Calculated properties

* Y6WO12 (R-3): derived from a search for surface states (r²SCAN) semi-local surface gap normalised to the bulk value, Eg,surf/Eg,bulk 93 %
* ordered Cd0.25Zn0.75Se (P-43m): derived from a search for surface states (r²SCAN+rVV10) semi-local surface gap normalised to the bulk value, Eg,surf/Eg,bulk 98 %